Simulation summary

formula, space group, case, functional, result
Ca2BiSb2, Immm, +2.4% biaxial strain parallel to (100), DFT (r2SCAN), longest Sb–neighbour distance in the first coordination sphere 3.515 Å; strain perpendicular to the (100) plane -2.221 %
CaSnTe2, P4/mmm, -, hybrid DFT (HSE06), theoretical direct band gap 0.649 eV